Simulation summary

According to MS2, B20 iron monosilicide (remark: doubtful: it includes the strain energy of another functional's geometry) has a formation energy of -0.3 eV/atom. Experimentally, it has a formation enthalpy of -19.2 kcal/mol (298 K, listed as formation energy).
At the DFT-PBEsol level, TlInHf2O6 (Amm2, No. 38) shows a D_calc of 6.591 g/cc, an avg. NN distance rNN of 2.027 Å, an a-axis lattice constant of 7.109 Å, a unit-cell edge length b of 6.069 Å, a cell length c of 9.017 Å and an average distance from Hf to its 4 nearest neighbors of 1.953 Å.